DFT (r2SCAN) run on L12-ordered Ni3Co finished: a-axis length = 3.488 Å, maximum distance from Co to its first-shell neighbors = 2.467 Å
DFT-PBEsol run on CaBi2O4 (space group C2/m) finished: relative permittivity εr (electronic contribution, averaged over directions) = 5.029, static refractive index n(0) averaged over directions = 2.243
rVV10 run on SeICl (space group P1) (remark: without LO-TO splitting) finished: ω_max(Γ) = 313 cm^-1
DFT-PBEsol run on BaRhCoP2 (space group I-4m2) finished: lowest zone-center optical phonon frequency (negative if imaginary) = 92.34 cm^-1